We ran r²SCAN on Hf6V2Ge in P-6m2 (no spin) and found that its density is 11.70 g/cc, its cohesive energy Ec is 5.85 eV per atom and its density of states at the Fermi level is 0.607 per eV per atom.
We ran HSE on TiTaBO6 in P-421m and found that its calculated E_gap is 3.45 eV.
When YMo5 in P4/mmm is calculated with r²SCAN, the volume per atom is 17.4 Å3/atom.
We ran r2SCAN+U on Y2VO5 in P212121 and found that its bulk modulus B is 157 GPa.
We ran PBEsol+DMFT at 600 K on Ti3V2N5 in P2/c (double counting: following, bands: pbesol, kelvin: 600) and found that its magnetic-ion contribution to the states at the poorer edge of the DMFT gap (0 if there is no gap or a wide band sets it) is 0.00 %.
We ran r²SCAN on Y2Zn2TaN5 in P1 and found that its heat of formation is -1.16 eV per atom.
When eta-carbide Nb3Cr3C is calculated with r²SCAN, the volume per atom is 13.6 Å3/atom.
When Ti3VFe4Sb4 in Pm is calculated with r²SCAN, the net magnetic moment μ is 0.04 Bohr magnetons per atom.
We ran r2SCAN+rVV10 on Cu2MgSiTe4 in Pc and found that its volume per atom is 27.4 Å3/atom.
When Mn3Se2S in P-3m1 is calculated with r2SCAN+rVV10, the largest local moment is 4.33 μB, the μ_0M_s is 0.00 T and the FM stabilisation energy against the most favourable competing order is -110 meV per magnetic atom.
When NaBaAsO4 in P3m1 is calculated with HSE, the calculated direct band gap is 5.62 eV, the calculated band gap with SOC is 5.62 eV, the density is 4.61 g/cc and the decomposition energy (negative if stable) is 22 meV/atom.
When ZnSc2GeO6 in P-1 is calculated with r2SCAN+U, the heat of formation is -2.89 eV per atom.